Calculated properties

HSE06 run on InOBr (space group Pmmn) finished: computed band gap = 3.19 eV
HSE06 run on RbNaNi2F6 (space group P4/mmm) finished: computed band gap = 6.24 eV
HSE06 run on Hg3TeI4 (space group P1) finished: computed band gap = 2.14 eV
HSE06 run on Ba2ThZrO6 (space group C2/m) finished: computed band gap = 5.37 eV